Relaxed structures from a DFT study of In on Hf's site near the interface of amorphous HfO2 on amorphous InGa3Zn2O8

They can include metastable forms and reference structures, such as a clean host or a free molecule. Learned potentials proposed many of the starting structures, and made any amorphous part.

A periodic cell (Ga30Hf39In11O160Zn20, charge -1), relaxed in r2SCAN:
260
Lattice="11 0 0 0 11 0 0 0 25.96" pbc="T T T"
O 6.293 8.383 0.015
Ga 0.884 4.838 0.181
O 0.634 1.321 0.364
Ga 1.819 9.346 0.548
O 4.521 5.74 0.749
O 4.285 10.982 0.662
O 0.531 8.054 0.829
O 10.286 5.828 0.945
O 3.454 8.45 0.912
Zn 4.773 1.883 0.978
In 9.736 2.436 1.081
O 7.704 9.951 1.331
Zn 7.289 0.847 1.713
O 1.839 5.502 1.676
O 7.186 5.857 1.708
Zn 7.085 7.963 1.786
In 9.794 9.803 1.821
O 1.051 10.362 1.933
Ga 1.405 1.291 2.114
O 6.221 2.617 2.14
Zn 5.707 4.57 2.066
Ga 4.507 9.769 2.089
O 3.161 2.022 2.172
Ga 0.513 6.765 2.267
O 9.034 7.767 2.343
O 0.591 3.028 2.375
O 9.349 0.857 2.464
Ga 8.898 5.609 2.532
In 3.474 6.761 2.461
O 8.902 3.72 2.553
Zn 2.632 3.835 2.692
O 5.236 8.076 2.86
O 5.774 0.057 2.978
O 1.713 7.851 3.158
O 4.241 4.891 3.376
O 3.352 10.161 3.479
Zn 7.55 2.871 3.623
O 10.593 5.792 3.559
Zn 4.054 1.009 3.703
Ga 1.509 9.665 3.723
Ga 0.16 4.061 3.88
O 10.306 9.64 3.975
O 1.178 0.762 4.055
O 8.176 6.042 4.297
In 10.087 0.796 4.496
In 9.06 7.947 4.492
Ga 6.749 10.657 4.467
O 1.894 4.261 4.556
Ga 5.454 7.887 4.711
O 7.105 8.892 4.691
O 8.022 0.982 4.929
O 3.47 6.893 4.868
O 10.231 2.965 5.029
O 6.601 3.556 5.101
Ga 3.461 5.043 5.154
O 3.682 1.983 5.26
Ga 7.212 5.186 5.563
O 1.616 9.331 5.58
O 5.894 6.441 5.718
O 5.862 0.261 5.961
In 1.895 1.269 6.012
Ga 2.751 8.031 6.102
Zn 5.062 2.899 6.18
O 4.565 8.706 6.32
O 10.815 0.342 6.54
O 9.735 7.908 6.453
Zn 0.014 9.327 6.674
Ga 7.463 1.123 6.765
Ga 10.417 3.407 6.803
O 4.071 4.534 6.826
Ga 4.729 10.396 7.096
O 1.039 2.674 7.308
O 7.928 5.184 7.285
O 10.517 5.162 7.264
O 3.02 0.035 7.384
Zn 5.638 7.243 7.409
O 6.31 2.324 7.579
O 9.078 2.318 7.58
Ga 9.096 6.627 7.619
O 2.005 7.459 7.679
O 8.321 10.761 7.765
Ga 9.939 0.622 8.213
O 7.394 7.659 8.201
Zn 0.892 5.912 8.259
O 0.366 9.857 8.644
O 5.785 10.412 8.58
In 7.667 3.609 8.719
Ga 4.178 4.682 8.758
Ga 7.43 9.428 8.835
O 4.517 6.689 8.871
Ga 2.179 10.374 8.898
Zn 1.727 2.685 9.026
O 3.739 2.881 9.117
Zn 5.481 1.521 9.176
O 10.181 6.915 9.2
Ga 2.824 7.423 9.411
O 5.966 4.648 9.529
O 2.346 5.49 9.548
O 3.448 9.205 9.544
O 1.921 0.807 9.972
O 9.918 1.015 10.046
Ga 10.689 8.723 10.004
O 7.155 2.068 10.125
O 8.91 9.357 10.109
In 6.314 6.639 10.164
O 8.815 4.176 10.474
O 6.388 8.824 10.458
O 1.327 7.881 10.56
O 4.797 0.697 10.74
Ga 9.536 5.875 10.685
Ga 4.841 9.882 10.682
O 1.126 3.182 10.772
Ga 8.297 0.919 10.99
Zn 0.5 0.49 11.197
In 3.327 2.06 11.162
O 8.136 6.887 11.152
Ga 1.835 4.891 11.369
O 10.991 5.376 11.643
Zn 7.309 3.485 11.708
O 3.507 4.088 11.653
Ga 7.914 8.816 11.674
O 0.052 9.631 11.812
O 5.153 6.633 11.886
In 10.329 3.111 12.08
O 7.615 10.682 12.166
O 4.471 9.353 12.389
O 8.428 2.041 12.501
Ga 4.778 5.013 12.535
Ga 1.121 8.079 12.465
O 2.071 6.372 12.765
O 2.912 1.059 12.916
O 0.092 1.278 12.928
O 6.075 3.852 13.06
Zn 5.678 8.044 13.188
O 1.183 3.75 13.386
O 10.57 7.469 13.374
O 7.58 8.245 13.368
Zn 10.319 10.397 13.448
O 9.516 4.364 13.591
Zn 3.412 10.274 13.6
Hf 0.164 5.553 13.835
O 2.1 8.666 14.017
Hf 7.392 0.812 14.075
Hf 1.746 2.046 14.173
O 4.178 5.259 14.295
Zn 8.954 7.533 14.528
Hf 3.125 6.943 14.649
O 8.835 10.643 14.706
O 5.711 1.884 14.905
O 4.896 7.906 14.951
O 0.299 10.528 15.105
Hf 5.298 3.846 15.196
O 6.126 10.478 15.229
O 8.505 2.068 15.273
O 1.606 5.735 15.296
O 3.053 10.817 15.43
O 3.144 2.847 15.491
In 8.791 4.158 15.569
O 6.856 5.051 15.647
O 10.027 5.938 15.576
O 0.667 1.907 15.866
Hf 9.939 0.828 16.072
O 7.992 7.87 16.158
Hf 1.521 9.424 16.163
Hf 4.719 0.631 16.271
Hf 6.17 8.745 16.376
O 2.685 7.682 16.569
O 10.954 8.074 16.774
O 0.057 4.035 17.024
Hf 0.603 6.128 17.013
Hf 1.892 2.986 17.211
O 5.216 3.943 17.198
O 4.757 9.798 17.517
O 9.97 10.379 17.533
O 8.398 4.278 17.636
O 5.452 7.21 17.602
O 6.057 1.171 17.706
Hf 6.774 5.558 17.791
Hf 9.088 8.471 17.79
O 3.519 1.743 17.873
O 9.56 1.823 17.857
O 2.1 10.065 17.917
O 2.203 4.866 17.997
O 7.36 9.595 18.004
Hf 3.651 8.101 18.394
O 1.074 1.746 18.669
O 8.187 6.809 18.694
Hf 10.006 3.652 18.762
Hf 5.278 2.779 18.862
O 10.74 5.77 18.872
O 1.678 7.552 19.041
Hf 10.165 0.46 19.236
Hf 2.698 0.455 19.342
Hf 6.552 10.992 19.326
O 6.096 4.7 19.483
O 10.102 8.397 19.586
O 3.85 6.446 19.656
O 6.979 2.075 19.856
Hf 1.792 5.638 19.888
O 4.68 0.925 20.024
O 3.445 9.432 20.035
O 8.84 4.508 20.2
O 0.809 10.733 20.211
O 8.459 10.804 20.157
O 0.741 3.925 20.285
O 4.15 3.42 20.443
Hf 9.442 6.456 20.414
O 9.86 2.102 20.455
Hf 0.902 8.734 20.537
O 6.212 9.764 20.986
Hf 4.749 5.31 21.148
O 2.379 1.57 21.156
Hf 7.66 3.275 21.298
O 0.389 6.757 21.29
O 8.081 7.667 21.346
Hf 0.582 2.341 21.473
O 2.67 5.58 21.729
Hf 4.413 9.032 21.846
Hf 8.161 9.609 21.841
Hf 4.218 1.995 22.012
O 6.633 4.888 22.01
O 5.318 7.168 22.012
O 10.297 9.44 21.978
O 2.317 8.42 22.098
O 9.119 5.643 22.445
O 6.233 2.136 22.519
O 4.241 10.943 22.527
O 4.239 3.959 22.904
Hf 7.247 6.652 22.94
O 8.707 2.792 22.968
O 0.477 3.475 23.115
Hf 1.658 6.75 23.052
O 0.44 0.933 23.221
O 7.23 8.692 23.514
O 8.7 10.755 23.517
Hf 10.703 10.156 23.768
Hf 9.664 4.37 23.878
O 3.181 1.698 24.031
O 0.376 8.2 23.982
O 4.284 8.903 24.017
Hf 7.112 2.191 24.403
O 3.119 6.345 24.403
O 0.332 5.779 24.503
O 5.808 5.951 24.482
Hf 1.273 2.17 24.642
Hf 3.936 10.842 24.552
O 6.079 0.295 24.694
O 8.509 6.544 24.717
Hf 4.151 4.471 24.776
O 1.922 10.282 24.948
O 8.045 3.909 25.087
Hf 7.512 9.949 25.155
O 5.432 2.997 25.406
Hf 10.217 7.343 25.384
Hf 4.645 7.443 25.358
O 10.691 3.488 25.526
O 2.343 3.812 25.472
O 9.621 9.399 25.522
Zn 7.224 5.476 25.81
O 8.213 1.263 25.895

A periodic cell (Ga30Hf39In11O160Zn20, net moment 1 μB), relaxed in r2SCAN:
260
Lattice="11 0 0 0 11 0 0 0 25.96" pbc="T T T"
O 6.292 8.366 0.006
Ga 0.867 4.835 0.188
O 0.623 1.323 0.373
Ga 1.811 9.344 0.546
O 4.515 5.73 0.737
O 4.283 10.978 0.664
O 0.527 8.046 0.816
O 3.45 8.444 0.909
Zn 4.762 1.881 0.976
O 10.268 5.825 0.952
In 9.725 2.427 1.082
O 7.684 9.948 1.327
Zn 7.272 0.841 1.712
O 1.828 5.498 1.679
O 7.181 5.852 1.705
Zn 7.077 7.957 1.785
In 9.779 9.804 1.821
O 1.038 10.355 1.935
Ga 1.399 1.286 2.118
O 6.209 2.612 2.141
Zn 5.702 4.566 2.063
Ga 4.5 9.762 2.091
O 3.154 2.018 2.176
Ga 0.503 6.765 2.266
O 9.031 7.774 2.337
O 0.588 3.026 2.381
O 9.338 0.849 2.466
Ga 8.894 5.596 2.524
In 3.465 6.757 2.451
O 8.893 3.709 2.555
Zn 2.627 3.832 2.696
O 5.231 8.068 2.857
O 5.768 0.049 2.991
O 1.705 7.844 3.159
O 4.239 4.891 3.375
O 3.344 10.153 3.479
Zn 7.54 2.859 3.619
O 10.587 5.79 3.562
Zn 4.05 1.003 3.698
Ga 1.503 9.656 3.724
Ga 0.163 4.061 3.883
O 10.304 9.633 3.985
O 1.173 0.751 4.061
O 8.17 6.037 4.288
In 10.084 0.79 4.493
In 9.06 7.938 4.488
Ga 6.746 10.641 4.474
O 1.897 4.261 4.568
Ga 5.45 7.867 4.707
O 7.1 8.876 4.699
O 8.019 0.97 4.931
O 3.477 6.896 4.872
O 10.241 2.955 5.031
O 6.615 3.534 5.119
Ga 3.467 5.044 5.157
O 3.686 1.961 5.268
Ga 7.218 5.175 5.556
O 1.625 9.33 5.59
O 5.891 6.418 5.716
O 5.876 0.239 5.986
In 1.901 1.24 6.012
Ga 2.761 8.031 6.109
Zn 5.061 2.89 6.176
O 4.577 8.693 6.339
O 10.81 0.326 6.549
O 9.738 7.895 6.455
Zn 0.013 9.319 6.669
Ga 7.459 1.124 6.759
Ga 10.44 3.39 6.799
O 4.071 4.52 6.837
Ga 4.743 10.381 7.117
O 1.051 2.644 7.321
O 10.538 5.143 7.27
O 7.94 5.178 7.281
O 3.037 0.024 7.398
Zn 5.652 7.231 7.402
O 6.306 2.318 7.592
O 9.08 2.313 7.57
Ga 9.124 6.602 7.614
O 2.038 7.436 7.693
O 8.307 10.758 7.77
Ga 9.927 0.624 8.203
Zn 0.936 5.883 8.239
O 7.401 7.64 8.218
O 0.403 9.818 8.645
O 5.771 10.395 8.633
In 7.69 3.601 8.699
Ga 4.204 4.665 8.764
Ga 7.456 9.415 8.833
O 4.546 6.667 8.878
Ga 2.199 10.346 8.899
Zn 1.765 2.65 9.027
Zn 5.46 1.561 9.196
O 3.772 2.864 9.152
O 10.209 6.883 9.205
Ga 2.855 7.4 9.424
O 6 4.631 9.565
O 2.376 5.463 9.556
O 3.464 9.185 9.578
O 1.945 0.778 9.977
O 9.917 1.001 10.033
Ga 10.732 8.68 9.99
O 7.172 2.047 10.114
O 8.96 9.321 10.083
In 6.338 6.641 10.16
O 8.863 4.152 10.457
O 6.447 8.826 10.477
O 1.353 7.832 10.579
Ga 4.892 9.898 10.639
Ga 9.574 5.852 10.684
O 4.828 0.721 10.781
O 1.17 3.15 10.784
Ga 8.319 0.919 11.014
Zn 0.489 0.434 11.149
In 3.296 2.024 11.224
O 8.166 6.863 11.161
Ga 1.859 4.857 11.363
Zn 7.275 3.476 11.625
O 3.533 4.062 11.682
O 0.01 5.327 11.672
Ga 7.994 8.799 11.652
O 0.067 9.588 11.826
O 5.108 6.707 11.856
In 10.313 3.125 12.068
O 7.754 10.634 12.21
O 4.596 9.417 12.387
O 8.372 2.067 12.511
Ga 4.747 5.08 12.517
Ga 1.138 8.048 12.477
O 0.01 1.266 12.835
O 2.098 6.329 12.796
O 2.851 0.945 12.935
O 6.204 4.102 12.997
Zn 5.714 8.054 13.175
O 7.636 8.125 13.337
O 1.218 3.668 13.423
O 10.59 7.419 13.39
Zn 10.346 10.391 13.454
Zn 3.493 10.224 13.637
O 9.61 4.32 13.689
Hf 0.249 5.51 13.868
O 2.133 8.648 14.007
Hf 7.428 0.796 14.109
Hf 1.603 1.888 14.165
O 4.241 5.279 14.331
Zn 8.987 7.468 14.579
O 5.77 2.023 14.735
Hf 3.171 6.965 14.695
O 8.913 10.618 14.747
O 4.929 7.973 14.94
O 0.51 10.755 15.014
Hf 5.606 4.022 15.085
O 8.497 2.058 15.316
O 1.663 5.723 15.349
O 6.109 10.602 15.27
O 3.112 2.521 15.488
O 3.265 10.639 15.514
O 7.091 5.177 15.631
O 10.068 6.015 15.6
In 8.987 4.12 15.689
O 0.536 2.062 15.877
Hf 9.948 0.845 16.113
Hf 4.62 1.001 16.126
O 7.97 7.963 16.115
Hf 1.562 9.483 16.165
Hf 6.151 8.868 16.436
O 2.72 7.727 16.586
O 10.991 8.124 16.7
O 0.016 4.129 17.013
O 5.307 3.902 17.062
Hf 0.673 6.202 17.069
Hf 1.866 3.013 17.18
O 5.459 7.195 17.541
O 10.107 10.386 17.52
O 5.96 1.196 17.63
O 8.405 4.267 17.688
Hf 9.135 8.504 17.749
Hf 6.824 5.615 17.79
O 3.495 1.838 17.893
O 9.524 1.817 17.89
O 4.92 9.726 17.92
O 7.473 9.682 17.923
O 2.114 10.14 17.897
O 2.201 4.87 18.02
Hf 3.679 8.087 18.438
O 1.057 1.855 18.641
O 8.218 6.855 18.653
Hf 5.269 2.826 18.826
Hf 10.034 3.655 18.811
O 10.738 5.782 18.879
O 1.652 7.532 18.982
Hf 6.398 10.932 19.233
Hf 10.05 0.429 19.277
Hf 2.653 0.517 19.339
O 6.041 4.756 19.421
O 10.127 8.438 19.547
O 3.84 6.482 19.693
O 6.917 2.078 19.813
Hf 1.772 5.638 19.92
O 4.619 0.931 20.01
O 3.241 9.428 20.095
O 8.347 10.797 20.134
O 8.823 4.528 20.2
O 0.757 10.792 20.186
O 0.693 3.946 20.328
O 4.152 3.434 20.433
Hf 9.454 6.488 20.416
O 9.816 2.105 20.471
Hf 0.961 8.776 20.515
O 6.129 9.729 20.945
O 2.347 1.609 21.163
Hf 4.745 5.308 21.165
Hf 7.653 3.233 21.277
O 0.399 6.797 21.262
O 8.053 7.672 21.312
Hf 0.541 2.332 21.508
O 2.653 5.585 21.745
Hf 8.094 9.612 21.817
Hf 4.357 9.03 21.864
O 10.254 9.472 21.933
Hf 4.205 2.001 22.002
O 6.644 4.878 21.969
O 5.297 7.164 22.026
O 2.276 8.43 22.154
O 9.138 5.669 22.426
O 6.228 2.129 22.5
O 4.212 10.948 22.521
O 4.242 3.963 22.899
Hf 7.234 6.648 22.924
O 8.699 2.802 22.962
O 0.464 3.481 23.13
Hf 1.625 6.749 23.071
O 0.411 0.934 23.225
O 7.215 8.677 23.503
O 8.655 10.755 23.497
Hf 10.649 10.153 23.738
Hf 9.639 4.386 23.887
O 3.166 1.707 24.027
O 0.311 8.196 23.959
O 4.279 8.911 24.015
Hf 7.102 2.183 24.398
O 3.101 6.348 24.404
O 0.314 5.784 24.518
O 5.797 5.944 24.466
Hf 3.917 10.851 24.554
O 6.061 0.295 24.684
Hf 1.258 2.17 24.651
O 8.503 6.505 24.698
Hf 4.136 4.465 24.779
O 1.918 10.281 24.949
O 8.024 3.901 25.085
Hf 7.487 9.944 25.153
Hf 4.636 7.44 25.348
O 5.418 2.99 25.4
Hf 10.187 7.348 25.391
O 10.669 3.489 25.527
O 2.326 3.811 25.474
O 9.59 9.399 25.513
Zn 7.199 5.469 25.806
O 8.198 1.257 25.89

A periodic cell (Ga30Hf39In11O160Zn20, net moment 1 μB), relaxed in r2SCAN:
260
Lattice="11 0 0 0 11 0 0 0 25.96" pbc="T T T"
O 6.323 8.317 0
Ga 0.865 4.825 0.18
O 0.612 1.302 0.374
Ga 1.815 9.313 0.543
O 4.514 5.713 0.72
O 0.606 7.944 0.734
O 4.285 10.966 0.659
O 10.245 5.802 0.933
O 3.469 8.434 0.903
Zn 4.748 1.872 0.983
In 9.712 2.422 1.084
O 7.656 9.937 1.338
Zn 7.253 0.837 1.721
O 1.821 5.472 1.678
O 7.193 5.853 1.675
Zn 7.08 7.947 1.806
In 9.753 9.819 1.837
O 1 10.312 1.916
Ga 1.381 1.266 2.121
O 6.2 2.605 2.134
Zn 5.709 4.564 2.059
Ga 4.497 9.754 2.093
O 3.138 2 2.171
Ga 0.489 6.747 2.247
O 9.065 7.778 2.317
O 0.569 3.007 2.38
O 9.317 0.85 2.474
Ga 8.889 5.57 2.52
In 3.454 6.749 2.451
O 8.867 3.69 2.551
Zn 2.631 3.818 2.692
O 5.229 8.058 2.856
O 5.751 0.044 2.998
O 1.682 7.834 3.139
O 4.24 4.892 3.362
O 10.577 5.768 3.546
O 3.318 10.145 3.457
Zn 7.526 2.839 3.63
Zn 4.031 0.987 3.706
Ga 1.479 9.64 3.723
Ga 0.172 4.049 3.886
O 1.164 0.735 4.047
O 10.293 9.637 3.991
O 8.15 6.044 4.262
In 10.077 0.794 4.506
In 9.065 7.931 4.483
Ga 6.741 10.64 4.478
O 1.905 4.259 4.554
Ga 5.448 7.866 4.709
O 7.104 8.873 4.676
O 8.01 0.976 4.933
O 3.469 6.896 4.862
O 10.243 2.957 5.037
O 6.586 3.552 5.098
Ga 3.473 5.043 5.154
O 3.675 1.956 5.266
Ga 7.215 5.178 5.548
O 1.618 9.313 5.583
O 5.892 6.424 5.72
O 5.87 0.237 5.984
In 1.895 1.225 6.017
Ga 2.763 8.025 6.117
Zn 5.055 2.882 6.181
O 4.578 8.691 6.331
O 9.747 7.885 6.444
O 10.818 0.323 6.545
Zn 0.016 9.311 6.681
Ga 7.459 1.108 6.773
Ga 10.445 3.394 6.809
O 4.072 4.52 6.831
Ga 4.744 10.374 7.124
O 1.054 2.639 7.32
O 10.548 5.144 7.287
O 7.953 5.177 7.262
O 3.033 0.009 7.393
Zn 5.671 7.237 7.412
O 6.317 2.322 7.581
O 9.09 2.309 7.573
Ga 9.127 6.609 7.621
O 2.041 7.44 7.701
O 8.327 10.75 7.771
Ga 9.941 0.622 8.211
O 7.42 7.645 8.218
Zn 0.933 5.894 8.275
O 0.395 9.833 8.65
O 5.794 10.4 8.614
In 7.699 3.606 8.694
Ga 4.214 4.675 8.764
O 4.554 6.67 8.874
Ga 7.461 9.418 8.851
Ga 2.201 10.349 8.908
Zn 1.77 2.671 9.027
O 3.773 2.881 9.146
Zn 5.477 1.551 9.19
O 10.218 6.902 9.204
Ga 2.865 7.405 9.435
O 6.013 4.638 9.559
O 2.385 5.475 9.581
O 3.476 9.19 9.566
O 1.947 0.789 9.973
O 9.922 1.013 10.04
Ga 10.73 8.702 10.011
O 7.181 2.068 10.115
O 8.957 9.333 10.115
In 6.34 6.646 10.182
O 8.882 4.164 10.451
O 6.442 8.834 10.478
O 1.359 7.855 10.585
Ga 9.579 5.872 10.684
Ga 4.885 9.895 10.669
O 4.832 0.715 10.771
O 1.169 3.158 10.785
Ga 8.32 0.938 11.017
Zn 0.498 0.467 11.162
In 3.317 2.022 11.206
O 8.168 6.864 11.17
Ga 1.871 4.852 11.391
Zn 7.285 3.495 11.613
O 3.548 4.049 11.705
O 0.019 5.35 11.673
Ga 7.973 8.804 11.682
O 0.094 9.62 11.835
O 5.099 6.702 11.86
In 10.311 3.151 12.06
O 7.725 10.675 12.211
O 4.55 9.386 12.389
O 8.383 2.092 12.518
Ga 4.76 5.081 12.524
Ga 1.159 8.065 12.481
O 2.125 6.347 12.808
O 2.856 0.966 12.934
O 0.015 1.294 12.855
O 6.248 4.141 13.009
Zn 5.715 8.066 13.197
O 1.247 3.716 13.401
O 10.612 7.447 13.387
O 7.617 8.236 13.374
Zn 10.355 10.385 13.461
Zn 3.496 10.243 13.634
O 9.633 4.328 13.704
Hf 0.242 5.549 13.865
O 2.137 8.655 14.039
Hf 7.449 0.811 14.1
Hf 1.615 1.94 14.133
O 4.283 5.281 14.355
Zn 8.934 7.454 14.539
O 5.787 2.04 14.721
Hf 3.184 6.96 14.695
O 8.928 10.653 14.758
O 4.926 7.977 14.972
O 0.502 10.746 15.033
Hf 5.668 4.029 15.078
O 8.517 2.091 15.343
O 6.12 10.629 15.286
O 1.675 5.712 15.354
O 3.135 2.538 15.474
O 3.292 10.65 15.52
O 10.085 6.032 15.614
In 9.074 4.125 15.734
O 7.177 5.142 15.71
O 0.565 2.068 15.864
Hf 9.967 0.859 16.115
Hf 4.632 1.026 16.113
O 7.939 7.944 16.143
Hf 1.586 9.492 16.144
Hf 6.157 8.89 16.43
O 2.709 7.713 16.602
O 0.004 8.161 16.708
O 5.315 3.904 17.049
O 0.013 4.118 17.013
Hf 0.67 6.239 17.037
Hf 1.896 3.04 17.15
O 10.083 10.41 17.538
O 5.956 1.208 17.641
O 5.447 7.211 17.563
Hf 9.131 8.528 17.712
O 8.413 4.276 17.826
Hf 6.8 5.666 17.799
O 9.54 1.831 17.909
O 3.492 1.853 17.887
O 7.475 9.713 17.928
O 2.118 10.166 17.892
O 2.192 4.878 18.029
O 4.926 9.729 17.954
Hf 3.665 8.111 18.442
O 1.058 1.951 18.659
O 8.218 6.885 18.654
Hf 5.267 2.842 18.819
Hf 10.152 3.62 18.828
O 10.758 5.785 18.865
O 1.64 7.563 18.996
Hf 6.371 10.925 19.233
Hf 9.998 0.424 19.297
Hf 2.637 0.544 19.328
O 5.98 4.804 19.4
O 10.115 8.457 19.542
O 3.814 6.512 19.711
O 6.902 2.101 19.829
Hf 1.759 5.667 19.91
O 4.604 0.931 20.013
O 8.744 4.546 20.072
O 3.213 9.454 20.108
O 0.733 10.83 20.174
O 8.311 10.813 20.171
O 4.14 3.426 20.428
O 0.649 3.977 20.377
Hf 9.471 6.524 20.356
O 9.792 2.125 20.501
Hf 0.958 8.804 20.521
O 6.121 9.705 20.956
Hf 4.72 5.296 21.149
O 2.341 1.615 21.175
Hf 7.666 3.194 21.311
O 0.388 6.826 21.259
O 8.091 7.655 21.339
Hf 0.536 2.317 21.53
O 2.633 5.572 21.74
Hf 8.084 9.603 21.837
O 6.623 4.842 21.942
Hf 4.345 9.027 21.864
O 10.251 9.497 21.929
Hf 4.203 1.992 21.999
O 5.303 7.146 22.022
O 2.27 8.431 22.163
O 9.133 5.476 22.252
O 6.239 2.117 22.498
O 4.206 10.939 22.521
O 4.235 3.95 22.894
Hf 7.206 6.609 22.876
O 8.693 2.755 23.006
O 0.467 3.46 23.145
Hf 1.623 6.74 23.067
O 0.409 0.918 23.228
O 7.232 8.634 23.519
O 8.649 10.732 23.516
Hf 10.644 10.141 23.747
Hf 9.626 4.37 23.904
O 0.274 8.175 23.935
O 3.163 1.691 24.031
O 4.29 8.898 24.013
Hf 7.098 2.152 24.418
O 3.112 6.34 24.389
O 0.314 5.765 24.5
O 5.814 5.924 24.453
O 8.574 6.364 24.553
Hf 3.91 10.836 24.557
O 6.055 0.268 24.675
Hf 1.258 2.154 24.659
Hf 4.133 4.449 24.778
O 1.911 10.255 24.945
O 8.031 3.853 25.129
Hf 7.478 9.924 25.166
Hf 4.647 7.422 25.346
O 5.409 2.969 25.395
Hf 10.178 7.333 25.382
O 10.668 3.47 25.524
O 2.324 3.799 25.47
O 9.583 9.363 25.533
Zn 7.214 5.454 25.781
O 8.192 1.213 25.895
